Computed values

1. cubic In2O3, (111) plane strained biaxially by +0.75%: HSE calculated smallest direct gap 2.518 eV [experiment: unstrained In2O3 (Ia-3): band gap 2.61 eV]
2. hcp Ni (P63/mmc): r²SCAN c13 118.6 GPa, c33 351.1 GPa, c44 59.00 GPa, maximum site-projected spin moment 0.746 μ_B, Poisson's ratio (Voigt–Reuss–Hill average) 0.313, longitudinal wave speed c_L in a polycrystal 5.973 km s⁻¹ [experiment: Ni (Fm-3m): longitudinal speed of sound 5.63 km/s (293 K, isotropic solid); Ni (fcc, Fm-3m): ordered moment 0.6 μB (for Ni, 0 K, neutron diffraction), Poisson's ratio 0.31 (298 K)]
3. Zn2V6N (P4/mmm, no. 123), with the lattice vectors of Ni6Zn2N: optB86b-vdW calculated electronic band gap 0.00 eV
4. HgPbBaO2Cl2 (Cm, no. 8): r²SCAN (remark: doubtful: two programs disagree under PBEsol) reciprocal of the direction-averaged inverse hole effective mass 2.294 m_0